Q: What does LDA give for the perovskite compound CaHfO3 (monodomain P21/c phase under (111) epitaxial strain of +2%, referred to pseudocubic axes a ≤ b ≤ c, fixed-strain response at 0 K) (remark: not checked against measurements)?
A: The relative permittivity normal to the film between −1 and +1 MV/cm is 32.3, the P_ind normal to the film (E = 1 MV/cm) is 2.77 μC/cm² and the ESD (1 MV/cm, field normal to film) is 1.39 J/cm³.

Task: estimate the r²SCAN on r²SCAN+rVV10 geometries result for N in place of O at the 180° domain wall on (010) in polar orthorhombic (Pca21) HfO2 (with the tetragonal pattern reversed and the polar layers in register, which is locally Pbca, charge -1, defect at (0.25, 0.25, 0.25) of the non-polar parent's cell, 4-fold O site, one defect per 53 Å² of wall, wall moving with oxygen staying in its cation tetrahedron) (remark: not checked against measurements; uncorrected for its images' field, which can attract the wall).
Answer: barrier to the wall stepping through the defect in the more favourable direction 2.222 eV, activation energy for the domain wall to step through the defect (harder direction) 2.224 eV, maximum cumulative energy rise as the domain wall passes the defect, easier direction 2.222 eV and overall migration barrier of the domain wall past the defect in the harder direction 2.224 eV

Task: estimate the RPBE//r²SCAN+rVV10 result for the removal of one surface atom as AlF(g) on bare Al(111) following fluorine adsorption, 4.8 × 10¹⁴ cm⁻² F added (cell area 0.83 nm²) (remark: not checked against measurements; a rebuilt layer, which a real surface needn't reach; an upper bound).
Answer: removal energy at the easiest site found, with any ligands taken from the surface 2.18 eV

Q: What does transition-state theory on rev-vdW-DF2//r²SCAN+rVV10 give for the reaction [C4H9O3P]H* + HfCl4 → [C4H9O3P]HfCl3* + HCl at a full inhibitor layer of butylphosphonic acid (bound by BuPO3H2 → PC4H10O3* + H*; 3.8 per nm²) on bare TiSi2 (C54) (001) (10 Pa gas pressure, 1.57 nm² cell) (remark: not checked against measurements; the slab has a lower form; with estimated vibrations)?
A: The Arrhenius Ea of the reaction from the adsorbed state at 250 °C is 0.58 eV, the log10[k(250 °C)/s⁻¹] for the adsorbed precursor state reacting is 7.5 and the log10 of the reaction probability per impingement at T = 250 °C is -0.8.